Computed values

MgCdSi<sub>2</sub>Sb<sub>4</sub> (space group I-4, no. 82) by HSE12s → calculated direct gap E<sub>g</sub>,dir 1.361 eV
Ra2ZrSnO6 (space group Fm-3m), +2% biaxial strain in the (001) plane, other dimensions held by LC-ωPBE → calculated direct gap E<sub>g</sub>,dir 10.71 eV